Computed values

According to r2SCAN+rVV10, the reaction O-H* + (O)2Hf(NMe2)2* → (O)3Hf(NMe2)* + HNMe2 (later ligand exchange; following O-H* + Hf(NMe2)4 → O-Hf(NMe2)3* + HNMe2 and then O-H* + O-Hf(NMe2)3* → (O)2Hf(NMe2)2* + HNMe2; the grafted Hf is bonded to four O of the surface) on hydroxylated m-HfO₂(-111) with 2.3 terminal and 2.3 bridging OH groups per nm² (in-plane supercell area 1.31 nm²) has a Bader partial charge of the reacting oxygen atom at the transition state of -1.34 e, a Bader partial charge of the reacting hydrogen atom at the transition state of 0.56 e, a Bader partial charge of the reacting hafnium atom at the transition state of 2.56 e and a Bader partial charge of the reacting nitrogen atom at the transition state of -1.25 e.